First-principles data

Q: What does r²SCAN give for GaAl2BSb4 (#6)?
A: The volume per atom is 26 A^3/atom.

Q: What does r²SCAN give for TiTaSi4 (#22)?
A: The volume per atom is 14 A^3/atom.